When a Σ11(332) GB in copper is calculated with HSE06 (on a learned potential's structure, mesh ang: 24), the grain boundary energy (GBE) is 0.71 J m-2.
When the Σ27(552) GB in Mo is calculated with r2SCAN, the grain boundary energy (GBE) is 2.264 J m-2, the excess volume is 0.291 Å and the specific grain boundary resistance is 0.682 fΩ m².